r2SCAN predicts that an O atom (bonded to 1 In, 2 Ga and 1 Zn; 3.37 Å from the defect) at an O vacancy (charge +2; the missing O was bonded to 1 Ga and 2 Zn; nearest metals Ga at 2.0 Å, Ga at 3.0 Å, Zn at 3.0 Å, Zn at 3.0 Å and Ga at 3.1 Å) in amorphous InGaZnO4 cooled from the melt at 270 K/ps (remark: such values missed their lab check; a learned potential made the glass; includes a lasting rearrangement of the glass) has a ¹⁷O NMR quadrupolar coupling parameter C_Q of -1.24 MHz and an EFG tensor asymmetry of 0.22.